Crystal & Space group & System & Method & Remark & Energy of substitution [eV] \\
\hline
Ta2NbIr & P42/mmc & Pt substituting for Ir, 1 in 8 & DFT-LDA & doubtful: it includes the strain energy of another functional's geometry & 0.09 \\
cadmium tin oxide (Cd$_{2}$SnO$_{4}$) & Pbam & $\mathrm{Ca_{Sn}}$, 1-in-4 replacement & DFT (PBEsol) & - & 1.56 \\
lanthanum yttrium selenide (La$_{3}$Y$_{2}$Se$_{6}$) & C2/m & $\mathrm{S_{Se}}$ (next to 3 Y), 1-in-18 replacement & DFT-LDA & doubtful: it includes the strain energy of another functional's geometry & -0.50 \\
Ruddlesden–Popper Sr$_{3}$Ti$_{2}$O$_{7}$ & I4/mmm & $\mathrm{Bi_{Ti}}$, 1-in-8 replacement & r²SCAN+D3(BJ)-ATM & - & 9.27 \\
antiferrodistortive SrTiO$_{3}$ & - & $\mathrm{Re_{Sr}}$, 1-in-8 replacement & optB88-vdW & doubtful: it includes the strain energy of another functional's geometry & 11.05 \\
CrPd6Zn & Pmmm & Au substituting for Zn, 1 in 4 & r2SCAN meta-GGA & - & 1.03 \\
2H-AlN & - & $\mathrm{Au_{Al}}$, 1-in-36 replacement & r²SCAN+rVV10 & doubtful: it includes the strain energy of another functional's geometry & 8.70 \\
ordered Sr$_{2}$NBr$_{0.5}$I$_{0.5}$ & R$\bar{3}$m & $\mathrm{O_{N}}$, 1-in-8 replacement & DFT (PBEsol) & - & -2.89 \\
Cu$_{2}$ZnGeTe$_{4}$ & I$\bar{4}$ & $\mathrm{Zr_{Cu}}$ (site 2 of 2), 1-in-8 replacement & SCAN+rVV10 & doubtful: it includes the strain energy of another functional's geometry & 0.10 \\
Mg2BeCdS4 & R3m & Mn substituting for Cd (site 1 of 2), 1 in 6 & DFT (PBEsol) & - & 0.18 \\
iron aluminum boride (Fe$_{2}$AlB$_{2}$) & P4/mbm & $\mathrm{Pb_{Al}}$, 1-in-6 replacement & DFT (PBEsol) & - & 5.35 \\
intermetallic Au$_{2}$AgIn$_{2}$Sn & P$\bar{4}$m2 & $\mathrm{Pd_{Sn}}$, 1-in-4 replacement & r2SCAN meta-GGA & doubtful & -0.09 \\
zirconium sulfide (ZrS$_{3}$) & P2$_{1}$/m & $\mathrm{Zn_{S}}$ (site 2 of 3), 1-in-36 replacement & PET-OMat-S+D3(BJ) (machine-learned potential) & - & 0.84 \\
Sc6InAl5 & C2/m & Cd substituting for Al (site 3 of 3), 1 in 10 & r2SCAN meta-GGA & - & 0.27 \\
rhombohedral BaTiO$_{3}$ & - & $\mathrm{Ru_{Ti}}$, 1-in-9 replacement & DFT (PBEsol) & - & 6.75 \\
Li4WO5 & P-1 & Co substituting for Li (site 2 of 5), 1 in 16 & DFT (PBEsol) & - & 3.81 \\